compound, symmetry, case, theory, remark, result
Zr4Nb2C3N3, C2/m, "Hf replacing Zr (HfZr), substituted fraction x = 1/12", r2SCAN, -, "near-Fermi-level density of states (DOS, window half-width ≈ 0.4 eV) 0.247 states/eV per atom"
Na2Ga2GeSe6, Fdd2, "In replacing Ge (InGe), substituted fraction x = 1/4", PET-OMat-S (machine-learned potential), -, energy of substitution 0.01 eV
Hf2AsP, R3m, "Sc substituting for Hf (site 2 of 2), 1 in 26", BEEF-vdW, -, "near-Fermi-level density of states (DOS, window half-width ≈ 0.4 eV) 0.221 states/eV per atom"
Ba2Au2SnAs, P-6m2, -, HSE06, doubtful: it includes the strain energy of another functional's geometry, heat of formation -0.86 eV per atom
FeCo3Ni3, I4mm, -, r2SCAN, -, volume 10.8 Å^3/atom
NaAlPb2O6, R3, "neutral Na on the Al site (NaAl), 40 atoms per supercell", HSE06, doubtful, calculated largest gap near E_F 1.623 eV
Co8BC3, C2/m, -, HSE06, -, calculated electronic band gap 0.00 eV
RuRh2Pd, R-3m, -, HSE06, -, calculated electronic band gap 0.00 eV